{"compound": "tetragonal MgNbO₆Ta", "space_group": "P4̄2₁m, no. 113", "system": "[001] axis strained uniaxially by -2.4%", "method": "r2SCAN meta-GGA", "lattice constant a [Å]": 4.760, "c-axis lattice parameter [Å]": 8.967, "D_calc [g/cm3]": 6.442, "mean nearest-neighbour distance [Å]": 1.977, "shortest Ta–X distance (X in the first shell) [Å]": 1.965, "maximum first-shell Ta–neighbour separation r_max [Å]": 1.999}
{"compound": "Br₄Cr₄OS₃", "system": "nanosheet", "method": "DFT (PBEsol)", "remark": "doubtful", "ionisation energy [eV]": 5.55}